First-principles data

WC predicts that the (001) surface of V2PtNi8 (C2/m) (10.8 Å film) (remark: doubtful: it includes the strain energy of another functional's geometry) has a surface energy per unit area of 3.21 J/m^2.
PBEsol predicts that a neutral rhodium-site vacancy (VRh) (next to 7 Ga, 6 Rh and 1 Sc) in Ga5Rh6Sc (No. 12) (calculated in a cell of 36 atoms) has an electronic DOS in a window of about ±0.4 eV centered on the Fermi energy of 0.326 states/eV per atom.
PBEsol gives NaMoIn2F6 (P4/mmm) a cell volume per atom of 15.7 Å³ per atom.
LDA predicts that an atomically thin sheet of HfS3Te3Zr2 (No. 1) (1L nanosheet) (remark: doubtful: the gap is so narrow that the bands may be crossed or inverted) has a computed lowest direct bandgap of 0.313 eV.
MACE-MPA-0 (machine-learned potential) gives GaMnNiRh (No. 216) (remark: doubtful: the cell is unstable against strain in DFT) a G_H of 48.68 GPa, a Hill-averaged Young's modulus of 133.3 GPa, a C11 of 190.9 GPa, a C12 of 159.5 GPa, a C44 of 98.96 GPa and a Voigt-Reuss-Hill Poisson ratio ν_VRH of 0.369.
PET-MAD-S 1.6 (machine-learned potential) gives the (100) surface of Pt2ScSrZn (No. 119) (film 10.4 angstroms in thickness) a surface energy per unit area of 1.15 J/m^2.
r²SCAN+SOC gives the (100) surface of Pd2Au3Sn2 (C2/m) (4.6 Å film) a vacuum work function of 4.51 eV.
r2SCAN predicts that the neutral oxygen self-interstitial (O_i) in Ga4MgO8Zn (No. 160) (28-atom supercell, elemental reference states) has a formation enthalpy of 2.53 eV.
r2SCAN predicts that a neutral nitrogen-site vacancy (VN) (next to 4 Hf and 2 W) in HfN2W3 (No. 99) (calculated in a cell of 24 atoms) has an electronic DOS in a window of about ±0.4 eV centered on the Fermi energy of 0.377 states/eV per atom.
PBEsol+D3(BJ) predicts that Bi7S12Sb (No. 6) (remark: doubtful: it includes the strain energy of another functional's geometry) has a formation energy per atom of -0.54 eV/atom.
r2SCAN gives BaMgSi (No. 62) an a-axis length of 8.223 Å, a unit-cell parameter b of 4.791 Å, a crystallographic density D_x of 3.781 g/cm³, an average nearest-neighbour interatomic distance of 3.015 Å and a mean Si–neighbor distance (4 nearest neighbors) of 2.897 Å. As measured, BaMgSi (anti-PbFCl type, P4/nmm) has a density of 3.81 g/cm³ (directly measured density).
LDA gives IrPt2S6 (No. 12) (remark: doubtful: it includes the strain energy of another functional's geometry) a formation energy per atom of -0.47 eV/atom.
TM predicts that a neutral V-on-Ti antisite (site 1 of 2) in Ti3VMn4 (P4/mmm) (32-atom cell) (remark: doubtful: the average over energy may be far from the value at the Fermi level itself, and can even change the other way) has an electronic DOS in a window of about ±0.4 eV centered on the Fermi energy of 0.982 states/eV per atom.
vdW-DF2 predicts that a sheet of Ge3As2P (C2/m) (1 layer) (remark: doubtful: it includes the strain energy of another functional's geometry) has a formation energy per atom of 0.13 eV/atom.
r2SCAN gives Ba2Cu3AuP8 (C2) a crystallographic density D_x of 4.998 g/cm³, an average nearest-neighbour interatomic distance of 2.368 Å, an a-axis length of 6.327 Å, a unit-cell parameter b of 22.11 Å, a c-axis lattice parameter of 5.304 Å and a ∠(a, c) of the conventional cell of 125.4 degrees.
PBEsol gives Ag4AuIn (No. 65) an electronic DOS in a window of about ±0.2 eV centered on the Fermi energy of 0.287 states/eV per atom, a G_H of 29.97 GPa, a Hill-averaged Young's modulus of 82.83 GPa, a Voigt-Reuss-Hill Poisson ratio ν_VRH of 0.382, a longitudinal sound speed in the polycrystalline material of 3.646 km s⁻¹ and a transverse elastic wave velocity in the polycrystal of 1.593 km s⁻¹.